formula & symmetry & system & theory & remark & result \\
\hline
SiO2 on Si(110) & - & Si atom (bonded to 3 O at 1.62 to 1.64 Å and 1 Si at 2.54 Å; 1.4 Å from the defect's centre; 2.2 Å into the amorphous SiO2 from the interface) at an O vacancy (charge 0; 0.9 Å into the amorphous SiO2 from the interface) in a stack & r²SCAN ΔSCF on HSE06 geometries & atoms' shifts narrowly missed their lab check; one small model of the interface; the frozen core made Si's shifts 12% too large in test molecules; includes this model's interface dipole & Si 2p core-level binding-energy shift ΔE$_B$ from the average peak position inside the pristine silicon 2.92 eV \\
SiO$_2$/4H-SiC(11$\bar{2}$0) interface & - & Si atom (bonded to 3 C at 1.89 to 1.94 Å and 1 Si at 2.43 Å; 1.5 Å from the defect's centre; 0.7 Å into the 4H-SiC from the interface) at an O vacancy (charge 0; 0.6 Å into the amorphous SiO2 from the interface) in a stack & PBEsol ΔSCF on HSE06 geometries & atoms' shifts narrowly missed their lab check; one small model of the interface; the frozen core made Si's shifts 12% too large in test molecules & Si 2p core-level shift relative to the mean binding energy inside defect-free 4H-SiC -0.04 eV; Si 2p ΔBE (initial-state part, ref. mean BE inside 4H-SiC without the defect) -0.01 eV; final-state contribution to the Si 2p core-level shift relative to the mean line inside defect-free 4H-SiC -0.03 eV \\
HfSiO4 & I41/amd & Bi on Hf's site, charge -1, atom: Si with 4 O at 1.61 to 1.63 Å, 3.0 Å from the defect & r²SCAN ΔSCF & such values missed their lab check; the frozen core may make Si's shifts 10 to 20% too large & ΔE$_B$(Si 2p) relative to the perfect crystal -0.49 eV; initial-state term of ΔE$_B$(Si 2p) (defective minus perfect crystal) -0.47 eV; final-state contribution to the Si 2p core-level shift relative to the perfect crystal -0.02 eV \\
4H-SiC & P63mc & Si on C's site next to interstitial F, 4H polytype, charge +3, on the C site with 4 Si at 1.89 Å, atom: Si with 1 F at 1.72 Å, 1 C at 1.97 Å and 3 Si at 2.17 to 2.56 Å, part of the defect & r²SCAN ΔSCF & such values missed their lab check; the frozen core may make Si's shifts 10 to 20% too large & Si 2p core-level shift with respect to the site-averaged pristine bulk value 1.50 eV; Si 2p initial-state CLS vs. site-averaged Si in the defect-free host 1.72 eV; screening contribution to the Si 2p binding-energy shift vs. the silicon site average in the pristine crystal -0.22 eV \\